Simulation summary

formula  system  method  result
first transition state in the aqueous oxidation of the Si-H bond of Si(OH)3-H by H2O2 with F⁻  3 further explicit waters, etchant at 1 mol/L, its parts already together, multistep oxidation; at this point: Si-O forms and 3 H transfers  ωB97M-V/SMD//B3LYP-D4  Si-H Wiberg bond order (bond to the leaving group) 0.76; intrinsic atomic orbital charge on the central Si 1.63 e; intrinsic atomic orbital charge on the leaving H -0.32 e; Si-O Wiberg bond order (forming bond) 0.45
intermediate in the aqueous cleavage of the Si-H bond of SiH2(GeH3)-H (a cluster model of SiGe) by NH2O⁻  3 further explicit waters, etchant at 1 mol/L, associative path; at this point: adduct  ωB97M-V/SMD//B3LYP-D4  Si-H Wiberg bond order (bond to the leaving group) 0.89; intrinsic atomic orbital charge on the central Si 0.69 e; intrinsic atomic orbital charge on the leaving H -0.20 e; Si-O Wiberg bond order (new bond) 0.42
transition state in the aqueous cleavage of the Si-H bond of Si(SiH3)3-H (a cluster model of silicon) by HF  1 further explicit water, etchant at 1 mol/L, direct path with no adduct; at this point: Si-F forms, Si-H breaks and 2 H transfers  ωB97M-V/SMD//B3LYP-D4  Si-H Wiberg bond order (bond to the leaving group) 0.58; intrinsic atomic orbital charge on the central Si 0.48 e; intrinsic atomic orbital charge on the leaving H -0.26 e; Si-F Wiberg bond order (forming bond) 0.42
first transition state in the aqueous oxidation of the Si-H bond of Si(SiH3)3-H (a cluster model of silicon) by H2O2  1 further explicit water, etchant at 1 mol/L, multistep oxidation; at this point: Si-O forms  ωB97M-V/SMD//B3LYP-D4  Si-H Wiberg bond order (bond to the leaving group) 0.83; intrinsic atomic orbital charge on the central Si 0.11 e; intrinsic atomic orbital charge on the leaving H -0.21 e; Si-O Wiberg bond order (forming bond) 0.15
the first transition state in the aqueous oxidation of the Si-H bond of SiH(NH2)2-H (a cluster model of hydrogen-rich nitride or polysilazane) by H2O2  3 further explicit waters, etchant at 1 mol/L, multistep oxidation; at this point: Si-O forms and 2 H transfers  ωB97M-V/SMD//B3LYP-D4  Si-H Wiberg bond order (bond to the leaving group) 0.89; intrinsic atomic orbital charge on the central Si 1.24 e; intrinsic atomic orbital charge on the leaving H -0.18 e; Si-O Wiberg bond order (forming bond) 0.19
first transition state in the aqueous cleavage of the Si-H bond of Si(OSiH3)2(SiH3)-H (a cluster model of silicon's native oxide) by water (helped by NH3)  3 further explicit waters, etchant at 1 mol/L, associative path; at this point: Si-O forms and H transfer  ωB97M-V/SMD//B3LYP-D4  Si-H Wiberg bond order (bond to the leaving group) 0.85; intrinsic atomic orbital charge on the central Si 1.19 e; intrinsic atomic orbital charge on the leaving H -0.21 e; Si-O Wiberg bond order (forming bond) 0.43
the intermediate in the aqueous oxidation of the Si-H bond of Si(OSiH3)(SiH3)2-H (a cluster model of silicon's native oxide) by H2O2 with HCl  3 further explicit waters, etchant at 1 mol/L, its parts already together, multistep oxidation; at this point: adduct  ωB97M-V/SMD//B3LYP-D4  Si-H Wiberg bond order (bond to the leaving group) 0.87; intrinsic atomic orbital charge on the central Si 0.71 e; intrinsic atomic orbital charge on the leaving H -0.18 e
intermediate in the aqueous cleavage of the Si-H bond of SiH2(GeH3)-H (a cluster model of SiGe) by water (helped by NH3)  3 further explicit waters, etchant at 1 mol/L, associative path; at this point: adduct  ωB97M-V/SMD//B3LYP-D4  Si-H Wiberg bond order (bond to the leaving group) 0.89; intrinsic atomic orbital charge on the central Si 0.73 e; intrinsic atomic orbital charge on the leaving H -0.19 e; Si-O Wiberg bond order (new bond) 0.43